Calculated properties

| compound | symmetry | case | method | remark | result | observed |
|---|---|---|---|---|---|---|
| monoclinic Rb2Ag2ThO4 | C2/m | - | DFT (PBEsol) | - | S-wave velocity of the polycrystalline material 1.703 km s⁻¹; Debye temperature from elastic constants 212.9 K | - |
| orthorhombic tantalum(V) oxide (Ta2O5) | Cmmm | +1.5% shear strain between [001] and [100] | DFT (PBEsol) | doubtful: two programs disagree under PBEsol | εs 122.1 | unstrained Ta2O5 (amorphous): static permittivity = 23 |